Simulation summary

Task: estimate the GGA-PBEsol result for triclinic RbCdIrBrCl5 (space group P1).
Answer: incompressibility 17 GPa

Q: What does GGA-PBEsol give for LaAuS3 (space group P21/m)?
A: The incompressibility is 48 GPa.

Q: What does PET-MAD-S 1.6 (machine-learned potential) give for monoclinic Cs5F4I (space group C2/m)?
A: The incompressibility is 12 GPa.

Q: What does GGA-PBEsol give for orthorhombic Ba2C3 (space group Pnnm)?
A: The incompressibility is 52 GPa.